Calculated properties

Within r²SCAN+rVV10//rev-vdW-DF2, the elementary step CH2CC* + O* → CHCC* + OH* on Mo(321) (remark: the same calculation in rev-vdW-DF2 missed its lab check) is found to have a ΔE‡ from the separately adsorbed reactants of 1.57 eV.
Within RPBE//rev-vdW-DF2, cyclo[CCCH2CH2CCHCHCH2]_ad + O_ad → cyclo[CCCH2CHCCHCHCH2]_ad + OH_ad on the (211) surface of Rh is found to have a ΔE‡ from the separately adsorbed reactants of 1.35 eV.
Within optB88-vdW//rev-vdW-DF2, the reaction cymene* + O* → cyclo[C(CH(CH2)(CH3))CHCHC(CH3)CHCH]* + OH* on Ru(10-15) (cymene: p-cymene) (remark: the same calculation in rev-vdW-DF2 missed its lab check) is found to have a ΔE‡ from the separately adsorbed reactants of 1.57 eV.
the elementary step CH3CHC(O)CCHCHC* + O* → CH3CC(O)CCHCHC* + OH* on Ir(111) was studied in rev-vdW-DF2 (remark: this method missed its lab check), where its ΔE‡ from the separately adsorbed reactants equals 1.25 eV.